W substituting for one Si atom at a depth of 2.1 Å in Sc-terminated ScSi(010), axes c < a < b, W relaxes off the site; RPBE on rescaled rev-vdW-DF2 geometries (remark: the same calculation in rev-vdW-DF2 missed its lab check on pure metals; a host atom moved far off its site; reference state: run without spin, though it may be magnetic); energy change on moving the impurity to this site from an equivalent site 5.4 Å below the surface -0.53 eV
S-site H in free-standing 2H-WS2 single layer; hybrid DFT (HSE06) (remark: such sites, shapes and spins missed their lab check); spin magnetic moment per supercell, charge state +1 0.0 Bohr magnetons; shortest H–W bond length, charge state +1 2.04 Å; net atomic charge of H from Bader analysis, charge state +1 -0.43 e; spin magnetic moment per supercell, charge state 0 1 Bohr magnetons; shortest H–W bond length, charge state 0 1.91 Å; net atomic charge of H from Bader analysis, charge state 0 -0.41 e
gaseous Co(SiCl3), name: (trichlorosilyl)cobalt; PBE0-D3(BJ)//ωB97X-D3(BJ) (remark: not checked against measurements); vertical IE 8.38 eV; EA (vertical) 1.40 eV
quartz (silicon(IV) oxide) [P3221], point defect Au_{i}, charge +1, atom: O with 2 Si at 1.68 to 1.69 Å and 1 Au at 2.07 Å, 2.1 Å from the defect; r²SCAN ΔSCF (remark: such values missed their lab check); O 1s XPS chemical shift relative to the defect-free host 1.85 eV; initial-state term of ΔEB(O 1s) (defective minus perfect crystal) 2.47 eV; core-hole screening component of the oxygen 1s XPS chemical shift vs. the defect-free crystal -0.62 eV